Computed values

- Nb5Cu (space group P4/mmm): r²SCAN density ρ 8.61 g cm⁻³, E_hull (compound itself excluded from the hull) 50 meV atom⁻¹, cohesion energy 5.96 eV/atom, total DOS at the Fermi energy 1.01 per eV per atom
- Mg2Ge3O8 (space group C2/m): r²SCAN density ρ 4.87 g cm⁻³, E_hull (compound itself excluded from the hull) 32 meV atom⁻¹, cohesion energy 5.07 eV/atom